First-principles data

The (C<sub>Al</sub>–F<sub>O</sub>) defect complex in α-Al<sub>2</sub>O<sub>3</sub> (R-3c) (defect charge 0, C1 point symmetry) was studied in HSE06 at r2SCAN's lattice, where its mean distance from C to 3 O neighbours (for the defect's C) equals 1.484 Å and its mean distance from F to 2 Al neighbours (for the defect's F) equals 1.860 Å.